Computed values

## wurtzite AlN (P63mc), Pt on Al's site, charge +2, spin 1/2, about Cs symmetry, nucleus: N with 4 Al at 1.86 to 1.91 Å, 4.78 Å from the atom with the most spin, mean of 2 alike
r²SCAN on HSE06 geometries results
remark: in a test radical the isotropic part was over 25% off the all-electron value
isotropic ¹⁴N hyperfine coupling a: 3.26 MHz
axial ¹⁴N hyperfine coupling b (A∥ = a + 2b): 1.21 MHz

## hexagonal boron nitride, aluminum-boron pair (Al<sub>B</sub>–B<sub>N</sub>), at the measured lattice, charge -1, spin 1/2, about Cs symmetry, nucleus: N with 3 B at 1.42 to 1.53 Å, 2.62 Å from the atom with the most spin, mean of 2 alike
PBEsol on HSE06 geometries results
isotropic ¹⁴N hyperfine coupling a: 5.88 MHz
axial ¹⁴N hyperfine coupling b (A∥ = a + 2b): 1.40 MHz
quadrupole coupling eQVzz/h of ¹⁴N: -0.68 MHz
net spin on the atom (in its Voronoi cell): 0.026 electrons